{"compound": "stepped Si(001)-(2×1) with rebonded SB steps, H-terminated except at the reaction site", "system": "reaction SiH3CH3(g) → SiH3* + CH3* (dissociative adsorption) at the two atoms of the upper terrace's last dimer (bare Si and bare Si), slab model with a 4.73 nm² lateral cell", "method": "r2SCAN+rVV10", "remark": "a bare dimer is flat rather than buckled in some state", "d_Si-Si (new bond, final state) [Å]": 2.34, "d(C-Si) of the new bond, product [Å]": 1.89}